Simulation summary

beta-AsLiO$_{5}$V | DFT-HSE06 | largest absolute integrated magnetization in any V atomic sphere 0.72 μ_B
Cl$_{8}$LiMn$_{3}$ in C2/m, No. 12 | DFT-HSE06 | largest absolute integrated magnetization in any Mn atomic sphere 4.45 μ_B | largest absolute integrated magnetization in any Cl atomic sphere 0.10 μ_B